| compound | case | functional | effective coordination number of Sr | mean bond length of Sr [Å] | effective coordination number of Hf | mean bond length of Hf [Å] | effective coordination number of O | mean bond length of O [Å] |
|---|---|---|---|---|---|---|---|---|
| polar orthorhombic (Pca21) HfO2 with Sr on 6.25% of the cation sites and compensating vacancies on 3.12% of the O sites | clamped to the polar phase's (001) plane at -2% biaxial strain, in its own lowest orientation, one quasi-random Hf30Sr2O62 cell | r2SCAN+rVV10 | 6.0 | 2.447 | 6.5 | 2.121 | 3.3 | 2.124 |